Computed values

CaTi2O4-type MgAl2O4, W on the Mg site, 1-in-6 replacement by B1WC → calculated widest band gap in the vicinity of the Fermi level 3.880 eV, calculated occupied-unoccupied gap 1.840 eV, total spin moment m_s of the cell 2 μB, largest local spin magnetic moment μ_spin 1.439 μB
WCoNi2 (space group I4/mmm) by DFT (PBEsol) → heat of formation -0.10 eV per atom
Hf2Co6B (space group Fm-3m), (111) surface, 17.2 Å film by r2SCAN meta-GGA → surface formation energy 2.58 J m⁻²
LaNiPt3Ga6 (space group P-6m2) by r2SCAN meta-GGA → incompressibility 139 GPa
PtPb3Bi (space group P42/mnm), Sn on the Bi site, 1-in-8 replacement by revTPSS → average DOS within approximately ±0.4 eV of the Fermi level 0.426 states/eV per atom
(100)-oriented CsNaPo surface (space group P4/nmm), d_slab = 10.7 Å by HSE06 hybrid DFT → calculated E_gap 2.02 eV
(10-11)-oriented hexagonal La2O3 surface (space group P-3m1), d_slab = 11.8 Å by HSE06 hybrid DFT → electron affinity χ 0.97 eV [experimental value: La2O3 (P-3m1): electron affinity 1.9 eV]
(10-10)-oriented Mg5Y surface (space group R32), d_slab = 4.8 Å by MEAM (force field) → surface formation energy 0.83 J m⁻²
TaMoRh8 (space group Cmmm) by DFT (PBEsol) → heat of formation -0.15 eV per atom
Fe3CoNi (space group R3m) by PET-OMat-S (machine-learned potential) (remark: not the ground state) → atomic volume 11.4 Å³/atom
Ag3PSe4 (space group P-43n), Mo on the P site, 1-in-4 replacement by optB88-vdW (remark: doubtful: it includes the strain energy of another functional's geometry) → substitution energy -0.14 eV
La2SnSe5, slab cut parallel to the (100) plane, approximately 12 Å thick, indexed in the ordered unit cell, with S on the outermost Se sites by HSE06 hybrid DFT → calculated E_gap 0.00 eV
InGaSTe, neutral Te vacancy in a sheet, 36-atom cell by HSE06 hybrid DFT (remark: doubtful) → electron affinity χ 5.01 eV
MgAs2, slab cut parallel to the (001) plane, ~8 Å thick, outermost As replaced by Bi by HSE06 hybrid DFT → calculated E_gap 1.47 eV
AlPt13Pd2 (space group Amm2), closely spaced impurity pair by MACE-MPA-0 (machine-learned potential) → pair interaction energy (negative = attractive) 0.156 eV
Ir2Cu3Al3 (space group P3m1) by r²SCAN+SOC (remark: doubtful: it includes the strain energy of another functional's geometry) → heat of formation -0.39 eV per atom